- In3PAs2 (P4/mmm, no. 123): RPA@r2SCAN E_f 0.22 eV atom⁻¹
- Sc4Pd3In (R-3m, no. 166): PBEsol E_f -0.78 eV atom⁻¹
- Sc4AsSe4 (C2/m, no. 12): r²SCAN E_f -1.92 eV atom⁻¹
- PbPdPt2O6 (Cmmm, no. 65): LDA E_f -0.99 eV atom⁻¹
- MgZn2S3 (C222_1, no. 20): PBEsol E_f -1.00 eV atom⁻¹
- BaSrScBiO6 (R3, no. 146): r²SCAN E_f -2.70 eV atom⁻¹
- Y5Ti3Sb8 (R-3m, no. 166): MACE-MPA-0 (machine-learned potential) E_f -0.80 eV atom⁻¹
- AgMnS2 (P6_3/mmc, no. 194): LDA (remark: doubtful: it includes the strain energy of another functional's geometry) E_f -0.47 eV atom⁻¹